Formula & Space group & Functional & Bulk modulus K [GPa] \\
\hline
RhPd7 & R-3m & DFT (r2SCAN) & 187 \\